Computed values

[r2SCAN+rVV10] Si(100)-(2×1):F with one F on each dimer atom, etch step (*Si)2(*SiF)SiF + HF(g) → (*Si)(*SiF)SiF2 + *SiH (HF breaking the Si-Si back bond), surface unit cell of 1.18 nm²: new Si–F bond length in the product = 1.59 Å, new Si–H bond length in the product = 1.49 Å
[r2SCAN+rVV10] α-cristobalite SiO2(101) with 4.9 single silanols per nm², etch step (*O)3Si(OH) + HF(g) → (*O)3SiF + H2O(g) (HF replacing OH, with a neighbouring group of the surface as the proton's relay), 1.63 nm² cell: new Si–F bond length in the product = 1.57 Å, new O–H bond length in the product = 0.96 Å